First-principles data

RuSi (ruthenium silicide) (Pm-3m), tin diffusing interstitially by r2SCAN => local magnetic moment on Sn in the most stable configuration 0 μB, relaxation volume Ω_rel of the lowest-energy state 33.0 Å3, shortest Sn–Ru interatomic distance in the most stable configuration 2.64 angstrom, shortest Sn–Si interatomic distance in the most stable configuration 2.77 angstrom